Computed values

With ωB97X-D3(BJ), we obtain for gaseous GaMe2(SiH3) (name: dimethyl(silyl)gallium) a Ga-C distance (center to ligand) of 1.972 Å, a Ga-Si distance of 2.404 Å, a C-Ga-C angle of 118 degrees, a smallest C-Ga-Si angle of 121 degrees and a largest C-Ga-Si angle of 122 degrees.

Calculations on gaseous GaMeBr2 (name: dibromo(methyl)gallium) with ωB97X-D3(BJ) yield a Ga-C distance of 1.944 Å, a Ga-Br distance (center to ligand) of 2.273 Å, a Br-Ga-Br angle of 114 degrees, a smallest Br-Ga-C angle of 122 degrees and a largest Br-Ga-C angle of 123 degrees.

Calculations on Ga(CH₃)₃ + HCOOH → Ga(HCOO)(CH₃)₂ + CH₄ (gas-phase protonolysis) with ωB97X-D3(BJ) yield a Ga-C distance (reacting bond in the first reactant) of 1.97 Å, a Ga-C Mayer bond order (reacting bond in the first reactant) of 1.03, a Hirshfeld charge on the Ga in the first reactant of 0.52 e, a H-O distance (reacting bond in the second reactant) of 0.97 Å and a H-O Mayer bond order (reacting bond in the second reactant) of 0.95.

With ωB97X-D3(BJ), we obtain for the product complex (PC) for the ligand exchange Ga(C₂H₅)₃(g) + BH₃(g) → GaH(C₂H₅)₂(g) + BH₂CH₂CH₃(g) (singlet state) a Ga-C distance (bond that the reaction breaks) of 3.31 Å, a Ga-C Mayer bond order (bond that the reaction breaks) of 0.00, a B-H distance (bond that the reaction breaks) of 1.30 Å, a B-H Mayer bond order (bond that the reaction breaks) of 0.53, a Ga-H distance (bond that the reaction forms) of 1.78 Å and a Ga-H Mayer bond order (bond that the reaction forms) of 0.41.